First-principles data

[LDA] TiO2, (001) thin film, ~7 Å thick, outermost Ti replaced by Ta: calculated band gap = 0.18 eV
[PBEsol] Zr2InN (Cmcm): density of states within about 0.2 eV of the Fermi level = 0.533 states/eV per atom, shear modulus (Hill average) = 70.11 GPa, Young's modulus (Hill average) = 179.8 GPa, Poisson's ratio (Hill average) = 0.282, longitudinal speed of sound in a polycrystal = 5.475 km/s, transverse speed of sound in a polycrystal = 3.018 km/s
[r2SCAN] Pd5Cu3 (Cmmm), neutral Pd vacancy (site 3 of 3), 32-atom cell: density of states within about 0.4 eV of the Fermi level = 0.856 states/eV per atom
[r²SCAN+D4] ZnO(100) surface (Pbca, #61), thickness t = 8.2 Å: electron affinity = 4.01 eV [lab value: ZnO (wurtzite, P63mc): electron affinity = 4.35 eV]
[SCAN+rVV10] 1T-TaS2 (P-3m1, #164): density of states within about 0.4 eV of the Fermi level = 0.447 states/eV per atom
[PBEsol] LaZnSi(110) surface (I41md, #109), thickness t = 4.5 Å: density of states within about 0.2 eV of the Fermi level = 0.705 states/eV per atom
[PBEsol] AuInBi(11-20) surface (P63mc, #186), thickness t = 6.7 Å: work function = 4.40 eV
[MACE-MPA-0 (machine-learned potential)] SnGeSeTe (Cc, #9): energy of formation = -0.25 eV per atom